Aluminum-site titanium in AlN (charge q = -1, electron spin 1, symmetry ≈ C_3v) was studied in DD-PBE0 on HSE06 geometries, where its net spin on all the Al atoms equals 0.17 electrons, its net spin on all the N atoms equals 0.24 electrons and its net spin on all the Ti atoms equals 1.59 electrons.